First-principles data

- cubic lithium nitride (Li3N) (Pm-3m, No. 221), H in an interstitial position (H_i): r²SCAN, against HSE06's band edges formation energy of interstitial H⁺ with the Fermi level at the valence band maximum -0.95 eV
- MgCdSn2As4 (I-4), interstitial H: r²SCAN+rVV10, against HSE06's band edges formation energy of interstitial H⁺ with the Fermi level at the valence band maximum 0.87 eV
- triclinic CsSnSe2S (P-1, No. 2), H in an interstitial position (H_i): the study of a defect (r²SCAN+rVV10, against HSE06's band edges) formation energy of interstitial H⁺ with the Fermi level at the valence band maximum -0.01 eV, mid-gap defect formation energy in the most favourable chemical-potential limit 0.99 eV
- rhombohedral Y2CBr2 (R-3m, No. 166), H in an interstitial position (H_i): r²SCAN+rVV10, against HSE06's band edges formation energy of interstitial H⁺ with the Fermi level at the valence band maximum -0.94 eV
- MgHg4Te5 (I-4m2), interstitial H: r²SCAN+rVV10, against HSE06's band edges formation energy of interstitial H⁺ with the Fermi level at the valence band maximum 1.02 eV
- tetragonal CuBTe2 (I-42d, No. 122), H in an interstitial position (H_i): r²SCAN+rVV10, against HSE06's band edges formation energy of interstitial H⁺ with the Fermi level at the valence band maximum 1.82 eV
- RbK2BiSe3 (P213), interstitial H: the study of a defect (r²SCAN+rVV10, against HSE06's band edges) formation energy of interstitial H⁺ with the Fermi level at the valence band maximum 0.09 eV, mid-gap defect formation energy in the most favourable chemical-potential limit 1.58 eV
- monoclinic AuP5O13 (Pc, No. 7), H in an interstitial position (H_i): r²SCAN+rVV10, against HSE06's band edges formation energy of interstitial H⁺ with the Fermi level at the valence band maximum -0.08 eV
- monoclinic BaBiO3 (C2/m), interstitial H: r²SCAN, against HSE06's band edges formation energy of interstitial H⁺ with the Fermi level at the valence band maximum -0.14 eV
- hexagonal cesium terbium sulfide (CsTbS2) (P63/mmc, No. 194), H in an interstitial position (H_i): the study of a defect (r²SCAN+rVV10, against HSE06's band edges) formation energy of interstitial H⁺ with the Fermi level at the valence band maximum -0.03 eV, mid-gap defect formation energy in the most favourable chemical-potential limit 1.50 eV
- orthorhombic SrAg2SiSe4 (I222, No. 23), H in an interstitial position (H_i): r²SCAN+rVV10, against HSE06's band edges formation energy of interstitial H⁺ with the Fermi level at the valence band maximum 2.05 eV
- tetragonal Ca2Y4O4TeF6 (I4/mmm, No. 139), H in an interstitial position (H_i): r²SCAN, against HSE06's band edges formation energy of interstitial H⁺ with the Fermi level at the valence band maximum 1.45 eV
- rhombohedral Y2CI2 (R-3m, No. 166), H in an interstitial position (H_i): r²SCAN+rVV10, against HSE06's band edges formation energy of interstitial H⁺ with the Fermi level at the valence band maximum -0.80 eV
- cubic bismuth iridium sulfide (BiIrS) (P213, No. 198), H in an interstitial position (H_i): r²SCAN, against HSE06's band edges formation energy of interstitial H⁺ with the Fermi level at the valence band maximum 0.86 eV
- rocksalt yttrium nitride, H in an interstitial position (H_i): r²SCAN, against HSE06's band edges formation energy of interstitial H⁺ with the Fermi level at the valence band maximum -0.03 eV
- monoclinic Mg13TeS12 (C2/m, No. 12), H in an interstitial position (H_i): r²SCAN, against HSE06's band edges formation energy of interstitial H⁺ with the Fermi level at the valence band maximum 1.42 eV
- tetragonal KBa5Po(BO3)3 (I4/mcm, No. 140), H in an interstitial position (H_i): r²SCAN, against HSE06's band edges formation energy of interstitial H⁺ with the Fermi level at the valence band maximum 1.40 eV
- HgBeTe2 (P42/m), interstitial H: the study of a defect (r²SCAN+rVV10, against HSE06's band edges) formation energy of interstitial H⁺ with the Fermi level at the valence band maximum 1.03 eV, mid-gap defect formation energy in the most favourable chemical-potential limit 1.44 eV
- tetragonal cesium silver selenide (CsAg5Se3) (P42/mnm, No. 136), H in an interstitial position (H_i): r²SCAN, against HSE06's band edges formation energy of interstitial H⁺ with the Fermi level at the valence band maximum 0.54 eV
- orthorhombic Sr2Nb2SiO7 (Pca21, No. 29), H in an interstitial position (H_i): r²SCAN, against HSE06's band edges formation energy of interstitial H⁺ with the Fermi level at the valence band maximum 1.48 eV
- orthorhombic germanium monosulfide, H in an interstitial position (H_i): r²SCAN+rVV10, against HSE06's band edges formation energy of interstitial H⁺ with the Fermi level at the valence band maximum 0.56 eV
- orthorhombic BaAg2SiSe4 (Ama2, No. 40), H in an interstitial position (H_i): r²SCAN+rVV10, against HSE06's band edges formation energy of interstitial H⁺ with the Fermi level at the valence band maximum 0.65 eV
- tetragonal GeSi8C9 (I-4m2, No. 119), H in an interstitial position (H_i): the study of a defect (r²SCAN+rVV10, against HSE06's band edges) formation energy of interstitial H⁺ with the Fermi level at the valence band maximum 1.24 eV, mid-gap defect formation energy in the most favourable chemical-potential limit 2.37 eV
- orthorhombic HgCd2SeS2 (Cmc21, No. 36), H in an interstitial position (H_i): r²SCAN, against HSE06's band edges formation energy of interstitial H⁺ with the Fermi level at the valence band maximum 0.10 eV
- SiCl2 (Pnma), interstitial H: the study of a defect (r²SCAN+rVV10, against HSE06's band edges) formation energy of interstitial H⁺ with the Fermi level at the valence band maximum 0.94 eV, mid-gap defect formation energy in the most favourable chemical-potential limit 2.28 eV
- orthorhombic Ag2CdSnTe2Se2 (Fmm2, No. 42), H in an interstitial position (H_i): r²SCAN+rVV10, against HSE06's band edges formation energy of interstitial H⁺ with the Fermi level at the valence band maximum 1.16 eV
- Sr3LaAlNb4SiO14 (P21), interstitial H: r²SCAN, against HSE06's band edges formation energy of interstitial H⁺ with the Fermi level at the valence band maximum 1.54 eV
- trigonal magnesium zinc nitride (MgZn2N2) (P-3m1, No. 164), H in an interstitial position (H_i): r²SCAN, against HSE06's band edges formation energy of interstitial H⁺ with the Fermi level at the valence band maximum -0.10 eV
- tetragonal Cu2MgGeSe4 (I-4, No. 82), H in an interstitial position (H_i): r²SCAN, against HSE06's band edges formation energy of interstitial H⁺ with the Fermi level at the valence band maximum 1.00 eV
- Zn3N2 (Ia-3), interstitial H: r²SCAN, against HSE06's band edges formation energy of interstitial H⁺ with the Fermi level at the valence band maximum -0.60 eV
- trigonal Be4TeSe3 (P3m1, No. 156), H in an interstitial position (H_i): r²SCAN+rVV10, against HSE06's band edges formation energy of interstitial H⁺ with the Fermi level at the valence band maximum 2.49 eV
- InAlSi2Te6 (I4/mcm), interstitial H: r²SCAN+rVV10, against HSE06's band edges formation energy of interstitial H⁺ with the Fermi level at the valence band maximum 1.47 eV